tetragonal intermetallic Cu$_8$Al in I4/mmm, #139 by GFN1-xTB (tight binding) => elastic constant C44 15.18 GPa, Poisson's ratio (Hill average) 0.417, longitudinal speed of sound in a polycrystal 3.272 km/s, transverse speed of sound in a polycrystal 1.234 km/s, elastic Debye temperature 171.0 K